formula, symmetry, case, functional, result, experiment
Nb5CuP3, Amm2, -, DFT (r2SCAN), crystallographic density D_x 7.60 g/cm^3; energy above the convex hull of competing phases 157 meV/atom; density of states at the Fermi level 0.55 per eV per atom, -
ScSCl, F-43m, no spin, r²SCAN+rVV10, crystallographic density D_x 2.60 g/cm^3; E_coh 5.15 eV atom⁻¹, -
SiH2S, C2/m, -, r²SCAN+D4, crystallographic density D_x 1.69 g/cm^3; energy above the convex hull of competing phases 23 meV/atom, -
EuIrGa2, Cmcm, -, DFT (r2SCAN), crystallographic density D_x 10.02 g/cm^3; E_coh 4.43 eV atom⁻¹; density of states at the Fermi level 0.76 per eV per atom, -
Fe9Ge3O16, Pm, -, DFT (r2SCAN), crystallographic density D_x 5.54 g/cm^3; energy above the convex hull of competing phases 34 meV/atom; E_coh 5.12 eV atom⁻¹; density of states at the Fermi level 0.13 per eV per atom, -
AlMoSCl4, C2/c, -, r²SCAN+U+rVV10, crystallographic density D_x 3.19 g/cm^3, -
Sc2V3F15, Pmm2, -, r²SCAN+U, crystallographic density D_x 2.78 g/cm^3, -
Lu2Au2Sn, P42/mnm, -, DFT (PBE), crystallographic density D_x 12.66 g/cm^3; energy above the convex hull of competing phases 14 meV/atom; E_coh 4.33 eV atom⁻¹; density of states at the Fermi level 0.30 per eV per atom, -
NaZrNSe, Pmmn, -, DFT (r2SCAN), crystallographic density D_x 4.58 g/cm^3; energy above the convex hull of competing phases -15 meV/atom; E_coh 5.19 eV atom⁻¹, -
NaCo2RuO6, R-3, -, r²SCAN+rVV10, crystallographic density D_x 4.78 g/cm^3; E_coh 4.86 eV atom⁻¹, -
YTa2N2, R-3m, -, DFT (r2SCAN), crystallographic density D_x 11.77 g/cm^3; energy above the convex hull of competing phases 80 meV/atom; E_coh 7.25 eV atom⁻¹; density of states at the Fermi level 0.31 per eV per atom, -
Rb2HfF6 (rubidium hexafluorohafnate(IV)), P-3m1, -, DFT (r2SCAN), crystallographic density D_x 4.99 g/cm^3; energy above the convex hull of competing phases -21 meV/atom; E_coh 5.16 eV atom⁻¹, -
LuSc3N4, Pm-3m, -, DFT (r2SCAN), crystallographic density D_x 6.39 g/cm^3; energy above the convex hull of competing phases 26 meV/atom; E_coh 6.57 eV atom⁻¹, -
TiCu2, I4/mmm, -, DFT (r2SCAN), crystallographic density D_x 7.35 g/cm^3; energy above the convex hull of competing phases 11 meV/atom; E_coh 4.27 eV atom⁻¹; density of states at the Fermi level 0.30 per eV per atom, -
CuU3N6, P21/m, -, DFT (r2SCAN), crystallographic density D_x 11.41 g/cm^3; energy above the convex hull of competing phases 179 meV/atom; E_coh 6.13 eV atom⁻¹, -
LiGeI3, P3m1, -, r²SCAN+rVV10, crystallographic density D_x 4.46 g/cm^3; energy above the convex hull of competing phases 48 meV/atom; E_coh 2.69 eV atom⁻¹, -
Nb3NiB4, Pmmm, -, DFT (PBE), crystallographic density D_x 7.47 g/cm^3; energy above the convex hull of competing phases 29 meV/atom; E_coh 7.03 eV atom⁻¹; density of states at the Fermi level 0.50 per eV per atom, -
Na2Co(SeO4)2·2H2O, P-1, -, r²SCAN+U, crystallographic density D_x 3.46 g/cm^3; energy above the convex hull of competing phases -22 meV/atom, -
NbOF3 (niobium oxide trifluoride), Cmcm, -, r²SCAN+rVV10, crystallographic density D_x 4.30 g/cm^3; energy above the convex hull of competing phases -42 meV/atom; E_coh 5.75 eV atom⁻¹, -
MoO2Cl2 (molybdenum dioxydichloride), Fmm2, -, vdW-DF3-opt2, crystallographic density D_x 3.18 g/cm^3; energy above the convex hull of competing phases -37 meV/atom, MoO2Cl2 (phase not stated): density = 3.31 g/cm³ (290 K)
InTaO3, P4mm, -, DFT (PBE), crystallographic density D_x 6.83 g/cm^3; energy above the convex hull of competing phases 118 meV/atom; E_coh 6.10 eV atom⁻¹, -
Ca3MgCo2Ni6, R3m, -, DFT (r2SCAN), crystallographic density D_x 5.76 g/cm^3; E_coh 3.84 eV atom⁻¹; density of states at the Fermi level 0.66 per eV per atom, -
Sr3Pb2Mn5O15, R-3m, -, r²SCAN+U, crystallographic density D_x 6.78 g/cm^3; energy above the convex hull of competing phases 41 meV/atom, -
NiB (nickel monoboride), P213, -, DFT (r2SCAN), crystallographic density D_x 7.25 g/cm^3; E_coh 5.46 eV atom⁻¹; density of states at the Fermi level 0.222 per eV per atom, "NiB (CrB type, Cmcm): density = 7.13 g/cm³"
Sr3Cd2Zn4Ga4Ge2, I4/mmm, -, DFT (r2SCAN), crystallographic density D_x 6.14 g/cm^3; energy above the convex hull of competing phases 12 meV/atom; E_coh 2.59 eV atom⁻¹; density of states at the Fermi level 0.27 per eV per atom, -
K2NiAs2, Cmcm, -, DFT (PBE), crystallographic density D_x 3.36 g/cm^3; E_coh 2.79 eV atom⁻¹; density of states at the Fermi level 0.65 per eV per atom, -
Bi4NiCoO8, P-4, -, r²SCAN+U, crystallographic density D_x 8.12 g/cm^3; energy above the convex hull of competing phases 26 meV/atom, -
RbNbF6 (rubidium hexafluoroniobate(V)), R-3, -, DFT (r2SCAN), crystallographic density D_x 3.75 g/cm^3; E_coh 4.97 eV atom⁻¹, -
CuFeSiO4, Imma, -, r²SCAN+U, crystallographic density D_x 5.02 g/cm^3; energy above the convex hull of competing phases 122 meV/atom, -
Na3Mn2NiP3, Pmmn, -, DFT (r2SCAN), crystallographic density D_x 3.52 g/cm^3; energy above the convex hull of competing phases 41 meV/atom; E_coh 3.34 eV atom⁻¹; density of states at the Fermi level 0.28 per eV per atom, -
Nd2O3, P-3m1, -, r²SCAN+rVV10, crystallographic density D_x 7.29 g/cm^3; energy above the convex hull of competing phases -457 meV/atom, "density = 7.24 g/cm³ (hexagonal, 298 K)"
MnB2O4, I-42d, -, r²SCAN+U, crystallographic density D_x 4.08 g/cm^3, -